Computed values

Bi<sub>2</sub>O<sub>5</sub>Ti (310) surface [Cmc2<sub>1</sub>] by r2SCAN → surface energy per unit area 0.63 J/m^2
Cd<sub>3</sub>Se<sub>4</sub>Zn (001) surface [I-42m] by r2SCAN+rVV10 → surface energy per unit area 0.62 J/m^2
trigonal FOY by HSE06 with spin-orbit coupling where it matters, averaged at 300 K, over all directions → HSE06 mean hole effective mass m<sub>h</sub>* 2.75 m_0
FeIr<sub>7</sub> (111) surface [Fm-3m] by r2SCAN → surface energy per unit area 2.44 J/m^2
CuGe<sub>2</sub>Hf [P4/nmm] by r2SCAN → bulk elastic modulus 131 GPa
As<sub>2</sub>Mg<sub>2</sub>Zn [P3m1] by HSE06 → computed E<sub>g</sub> (direct) 1.43 eV, computed electronic band gap E<sub>g</sub> with SOC included 1.06 eV
AlNi<sub>4</sub> [I4/m], compare: mixture by PBEsol against the same mixture relaxed again → PBEsol energy relative to the mixture of competing phases 30 meV atom⁻¹
Al<sub>2</sub>Cu<sub>4</sub>Ti<sub>3</sub> [I4/mmm] by r2SCAN (remark: the magnetic order is undecided) → magnetic moment 0.09 Bohr magnetons per atom
MnO<sub>3</sub>Sc [P2<sub>1</sub>/c] by r2SCAN → E<sub>form</sub> -2.94 eV per atom
Au<sub>2</sub>F<sub>8</sub>Sn [P-1] by r2SCAN+rVV10 → cell volume per atom 14.2 Å^3/atom
GeOs [P2<sub>1</sub>3] by r2SCAN → highest principal lattice thermal conductivity (LTC) at 300 K from an r2SCAN phonon BTE calculation 9.03 W m-1 K-1
GdS<sub>2</sub> [P2<sub>1</sub>/c] by r2SCAN+rVV10 → shear modulus G 49 GPa, tensile modulus 124 GPa